{"compound": "Pt₂NiCu", "space_group": "P6̄m2, no. 187", "method": "EAM (force field)", "lowest optical-branch frequency at the BZ center (negative for an imaginary mode) [cm-1]": 46.25}
{"compound": "Ni₂AuSn", "space_group": "Fm3̄m, no. 225", "method": "DFT (PBEsol)", "density of states within about 0.2 eV of the Fermi energy [states/eV per atom]": 0.527, "mean carrier speed at the Fermi energy [10⁵ m/s]": 6.690, "G_H [GPa]": 30.59, "Young's modulus (Voigt–Reuss–Hill average) [GPa]": 86.67, "C11 [GPa]": 181.3, "C12 [GPa]": 169.2}
{"compound": "ZrNbF₆", "space_group": "Fm3̄m, no. 225", "system": "biaxially strained by +1% in the (111) plane", "method": "DFT (PBE)", "atomic volume [A^3/atom]": 18}
{"compound": "Hf₂ZrTiN₄", "space_group": "P2/m, no. 10", "system": "biaxially strained by +2% in the (100) plane", "method": "DFT (PBEsol)", "atomic volume [A^3/atom]": 11}
{"compound": "Bi₂RuFeO₆", "space_group": "P4/mmm, no. 123", "method": "DFT (PBE)", "theoretical band gap [eV]": 0.0}
{"compound": "Pb₂ZrTiO₆", "space_group": "Pmm2, no. 25", "method": "DFT-LDA", "atomic volume [A^3/atom]": 13}
{"compound": "GaInO₃", "space_group": "R3m, no. 160", "method": "DFT (PBEsol)", "crystal density [g/cm^3]": 6.359, "mean nearest-neighbour distance [Å]": 2.037, "lattice parameter along the a axis [Å]": 3.335, "unit-cell edge length c [Å]": 18.91, "average distance from the In site to its 5 nearest neighbors [Å]": 2.101}
{"compound": "GeSi3", "space_group": "P-4m2", "method": "PET-OMat-S (machine-learned potential)", "compression modulus [GPa]": 80}
{"compound": "ZrWSe₅", "space_group": "I4mm, no. 107", "method": "DFT-LDA", "density of states within about 0.2 eV of the Fermi energy [states/eV per atom]": 0.583}
{"compound": "Hf₂ZrTiO₈", "space_group": "P4̄2m, no. 111", "system": "uniaxial strain ε = -2% along [110]", "method": "DFT (PBEsol)", "atomic volume [A^3/atom]": 11}
{"compound": "InGaAl2Se6", "space_group": "R3", "system": "+2% uniaxial strain along [11-20]", "method": "GW (G₀W₀@PBEsol)", "remark": "doubtful: the step to a band edge, which was taken from another method's bands, may not hold here", "theoretical E_g (direct) [eV]": 0.899}
{"compound": "InAl₄PN₆", "space_group": "P3m1, no. 156", "method": "DFT-LDA", "ΔE_f [eV per atom]": -1.0}